- ilmenite-type calcium stannate (0001) covered by aluminum(111): r2SCAN+rVV10 with HSE06 band edges (remark: this method failed a lab check: a barrier's change between two metals on one substrate) n-type Schottky barrier height 0.102 eV, p-type Schottky barrier height 4.70 eV
- Hg0.4375Mg0.5625Se–Cd0.8125Mg0.1875S0.1875Se0.8125 heterointerface on a (001) GaSb substrate: HSE06 + spin-orbit coupling conduction band discontinuity ΔEc (positive if higher in Cd0.8125Mg0.1875S0.1875Se0.8125) 0.174 eV, valence band discontinuity ΔEv (positive if higher in Hg0.4375Mg0.5625Se) 0.101 eV, calculated energy gap of Hg0.4375Mg0.5625Se 1.52 eV, calculated energy gap of Cd0.8125Mg0.1875S0.1875Se0.8125 1.80 eV
- Pm-3m CoAl(110) on Fm-3m TiN(100), fit 2: r2SCAN+rVV10 interfacial work of separation 1.76 J/m^2, minimum distance across the interface d_min 2.06 angstrom, contact potential Vc 2.16 eV
- Ba3Nb2O8(0001)/silver aluminum selenide (103) interface: r2SCAN+rVV10 interfacial work of separation 0.557 J/m^2, minimum distance across the interface d_min 2.16 angstrom, dipole-induced potential shift at the interface -2.08 eV
- P-6m2 MoP(10-10) on F-43m GaP(110): r2SCAN+rVV10 minimum distance across the interface d_min 2.23 angstrom, dipole-induced potential shift at the interface 0.725 eV
- AsLa3O6 in Cmc2_1: DFT-HSE06 calculated smallest direct band-gap energy Eg,dir 4.45 eV
- strontium hafnate–Sr0.5Pb0.5HfO3 heterointerface on a (001) SrHfO3 substrate: a dielectric-dependent hybrid + spin-orbit coupling (remark: this method failed a lab check: barrier for electrons) conduction band discontinuity ΔEc (positive if higher in Sr0.5Pb0.5HfO3) -0.960 eV
- Fe3V/a-HfO2 gate stack: DFT-r2SCAN (remark: a learned potential made the glass) work function of the separated electrode 4.01 eV, W_sep (unrelaxed) 2.52 J/m^2
- TmIn3(110)/monoclinic hafnium oxide (11-1) interface, coincidence cell 2: r2SCAN+rVV10 minimum distance across the interface d_min 2.22 angstrom, dipole-induced potential shift at the interface 0.106 eV
- Cu3Li in I4/mmm, partner: MgO(001), face: (1 0 0): DFT-r2SCAN r2SCAN-calculated adhesion work W_adh at the interface with MgO(001) 0.45 J/m^2, wetting ratio on MgO(001) (r2SCAN) 0.17, MgO(001) interface energy σ_int from r2SCAN DFT 1.93 J/m^2
- film of silver zinc tin sulfide (001) on gallium phosphide (100): r2SCAN+rVV10 with HSE06 band edges valence band discontinuity ΔEv (positive if higher in Ag2ZnSnS4) -1.15 eV, conduction band discontinuity ΔEc (positive if higher in Ag2ZnSnS4) -2.04 eV
- film of monoclinic bismuth vanadate (010) on barium hexafluorotitanate (10-10): r2SCAN+rVV10 with HSE06 band edges valence band discontinuity ΔEv (positive if higher in BiVO4) 2.92 eV, conduction band discontinuity ΔEc (positive if higher in BiVO4) -0.575 eV
- film of Sr4P2O(001) on aluminum fluoride (01-12): r2SCAN+rVV10 with HSE06 band edges valence band discontinuity ΔEv (positive if higher in Sr4P2O) 8.83 eV, conduction band discontinuity ΔEc (positive if higher in Sr4P2O) -0.00705 eV
- tetragonal zirconia(101)/BaPdS2(110) interface: r2SCAN+rVV10 interfacial work of separation 0.652 J/m^2, minimum distance across the interface d_min 2.57 angstrom, dipole-induced potential shift at the interface 0.935 eV
- 1L-MoSi2N4/tungsten(110): r2SCAN+rVV10 Wad (unrelaxed) 0.430 J/m^2, monolayer–substrate separation 3.42 angstrom, WF of the contact 4.90 eV, change in E_vac after adding the 2D layer -0.946 eV
- Ba0.5Ca0.5ZrO3–lead zirconate heterointerface on a (001) PbZrO3 substrate: a dielectric-dependent hybrid + spin-orbit coupling valence band discontinuity ΔEv (positive if higher in Ba0.5Ca0.5ZrO3) -1.21 eV, calculated energy gap of Ba0.5Ca0.5ZrO3 5.55 eV, calculated energy gap of PbZrO3 3.49 eV
- tetrapalladium sulfide (110)/tungsten carbide (10-11) interface, coincidence cell 4: r2SCAN+rVV10 interfacial work of separation 4.60 J/m^2, minimum distance across the interface d_min 2.08 angstrom, contact potential Vc 0.650 eV
- CaFI on MoSi2N4: r2SCAN+rVV10 interfacial binding energy (Eb) 14.1 meV/Å², interlayer distance d 3.57 angstrom, interface dipole (ID) 0.0211 eV
- film of tin selenide (010) (Cmcm) on PZT 50/50 (110) [perovskite (100)]: r2SCAN+rVV10 with HSE06 band edges valence band discontinuity ΔEv (positive if higher in SnSe) 1.83 eV
- Fm-3m Cu(100) on P-3m1 Cs2PtC2(11-20): r2SCAN+rVV10 minimum distance across the interface d_min 2.43 angstrom, dipole-induced potential shift at the interface 2.85 eV
- CdSe/Zn0.4375Cd0.1875Mg0.375Se on InP(001): HSE06 + spin-orbit coupling conduction band discontinuity ΔEc (positive if higher in Zn0.4375Cd0.1875Mg0.375Se) 0.750 eV, valence band discontinuity ΔEv (positive if higher in CdSe) 0.373 eV, calculated energy gap of CdSe 1.30 eV, calculated energy gap of Zn0.4375Cd0.1875Mg0.375Se 2.43 eV
- tetragonal yttrium disilicide (001)/ThRh3(100) interface: r2SCAN+rVV10 interfacial work of separation 6.34 J/m^2, minimum distance across the interface d_min 2.31 angstrom, contact potential Vc -0.161 eV
- film of lithium chloride (100) on potassium auride oxide (110), coincidence cell 2: r2SCAN+rVV10 with HSE06 band edges valence band discontinuity ΔEv (positive if higher in LiCl) -4.22 eV, conduction band discontinuity ΔEc (positive if higher in LiCl) 2.27 eV
- 1L-palladium diselenide/1L-hafnium nitride bromide: HSE06 with r2SCAN's spin-orbit shift calculated energy gap of HfNBr 2.97 eV, calculated energy gap of PdSe2 2.25 eV